DFT results

With vdW-DF2, we obtain for Hf2Cu3 (P4/nmm) (remark: doubtful: it includes the strain energy of another functional's geometry) a formation enthalpy of -0.09 eV per atom.
With r²SCAN, we obtain for SrRhNiBiSb (Pma2) (2 + 2 superlattice) a formation enthalpy of -0.55 eV per atom.